We ran r²SCAN on Y5Pd2In4 [Pbam] and found that its net magnetization is 0.00 μB/atom.
We ran r²SCAN on Ti2V3C4 [C2/m] and found that its Allen-Dynes logarithmic average frequency ω_ln calculated with the r2SCAN functional is 39.8 meV and its electron–phonon coupling constant times mean square phonon energy in r2SCAN is 822 meV².